{"formula": "monoclinic CaCu4In8", "sg": "C2/m", "case": "neutral Ca antisite on the In site (Ca_In) (10-fold site), 26-atom cell", "xc": "r2SCAN", "average outward breathing displacement of the defect's nearest neighbours [Å]": 0.049, "largest host-atom relaxation distance [Å]": 0.211}
{"formula": "tetragonal Ta6VFe", "sg": "I4/mmm", "case": "neutral Ta antisite on the Fe site (Ta_Fe), 32-atom cell", "xc": "r2SCAN", "average outward breathing displacement of the defect's nearest neighbours [Å]": 0.065, "largest host-atom relaxation distance [Å]": 0.065}
{"formula": "orthorhombic HfZrO2Se2", "sg": "Pmm2", "case": "neutral Hf antisite on the Zr site (Hf_Zr), 24-atom cell", "xc": "PBEsol", "average outward breathing displacement of the defect's nearest neighbours [Å]": -0.009, "largest host-atom relaxation distance [Å]": 0.039}
{"formula": "triclinic Pt3PdNi7", "sg": "P1", "case": "neutral Ni antisite on the Pt site (Ni_Pt) (site 1 of 3), 33-atom cell", "xc": "r2SCAN", "average outward breathing displacement of the defect's nearest neighbours [Å]": -0.046, "largest host-atom relaxation distance [Å]": 0.082}
{"formula": "cubic Sc6In2N", "sg": "Fm-3m", "case": "neutral N-site vacancy (V_N), 36-atom cell", "xc": "r2SCAN", "average outward breathing displacement of the defect's nearest neighbours [Å]": 0.040, "largest host-atom relaxation distance [Å]": 0.040}
{"formula": "cubic Mg3AgIn", "sg": "Pm-3m", "case": "neutral Ag-site vacancy (V_Ag), 30-atom cell", "xc": "r2SCAN", "average outward breathing displacement of the defect's nearest neighbours [Å]": -0.015, "largest host-atom relaxation distance [Å]": 0.029}
{"formula": "monoclinic Ge4Si11C", "sg": "Cm", "case": "neutral Si-site vacancy (V_Si) (site 7 of 11), 32-atom cell", "xc": "PBEsol", "average outward breathing displacement of the defect's nearest neighbours [Å]": -0.316, "largest host-atom relaxation distance [Å]": 0.511}
{"formula": "tetragonal FeAl3Si2", "sg": "I4cm", "case": "neutral Al-site vacancy (V_Al) (9-fold site), 24-atom cell", "xc": "r2SCAN", "average outward breathing displacement of the defect's nearest neighbours [Å]": -0.065, "largest host-atom relaxation distance [Å]": 0.349}